DFT results

According to PBEsol, the band of the bend of OH bonded to two Zr (the lower in wavenumber of 2 such; one mode per cell) at the reacting site before the step O-H* + MoO2Cl2 → O-MoO2Cl* + HCl on hydroxylated monoclinic ZrO2(-111), with 4.5 bridging OH per nm² (1.3 nm² cell) (remark: not checked against measurements) has an infrared intensity (per cell, field normal to the surface) of 39 km/mol.

At the ωB97M-V/SMD//B3LYP-D4 level, the aqueous cleavage of the Hf-O bond of Hf(OH)3-OZr(OH)3 (a cluster model of doped or mixed HfO2) by HF (3 further explicit waters, etchant at 1 mol/L, a path on which the metal first binds the new group) (remark: this method missed its lab check; includes the metal's uptake of water; the metal may hold too few waters; forms with a further bridge, which can be much lower, were left out) shows a Gibbs energy of the reactant complex relative to the separated reactants (25 °C) of -79.4 kJ/mol, a Gibbs energy of the first transition state relative to the separated reactants (Hf-F forms, 25 °C) of -60.7 kJ/mol, a Gibbs energy of the intermediate relative to the separated reactants (with the bond whole and a new group other than water on the metal, 25 °C) of -140.1 kJ/mol, a Gibbs energy of the second transition state relative to the separated reactants (Hf-O breaks, 25 °C) of -61.7 kJ/mol and a Gibbs energy of the product complex relative to the separated reactants (25 °C) of -92.3 kJ/mol.

According to PBEsol, randomly distributed Mo_Al substitutional defects in Al1 Mo3 [Pm-3n, no. 223] (3.1 per 100 lattice sites, or 12% of the Al sites) has a density of 9.02 g/cm³ and a volume change from the perfect crystal with as many sites (uncertain by 0.5 points or more) of 0.7 %.

According to a collision-limit estimate on PBE0-D3(BJ), the gas-phase reaction Ti(OMe)3(OtBu) → Ti(OMe)2(OtBu) + OMe (remark: not checked against measurements) has a log10 of an upper bound on the high-pressure rate constant in s⁻¹ (200 °C) of -21.5, a log10 of an upper bound on the high-pressure rate constant in s⁻¹ (300 °C) of -14.2 and a log10 of an upper bound on the high-pressure rate constant in s⁻¹ (400 °C) of -9.2.

At the PBE0-D3(BJ)//ωB97X-D3(BJ) level, the reaction GeCl3Br(g) → GeCl3(g) + Br(g) (remark: not checked against measurements) shows a bond dissociation energy at 0 K of 3.15 eV.

At the DD-PBE0 on r2SCAN geometries level, an extra Mg atom in phosphosilicate glass with one P to eight Si (mean over cells' lowest sites) (remark: not checked against measurements; the glass is a bond-switching model) shows a transition level above valence band (+2/0) of 5.38 eV.

According to rev-vdW-DF2, SiCl3N(CH3)2(ads) → SiCl2N(CH3)2(ads) + Cl(ads) on Si-terminated NiSi2(111) (remark: not checked against measurements) has a reaction energy (each species adsorbed separately) of -0.82 eV.

According to vdW-DF2, CF3COOH adsorbed on bare Mo(110) (coverage 0.89 per nm², intact) has a shortest bond from adsorbate C to surface Mo of 2.27 Å.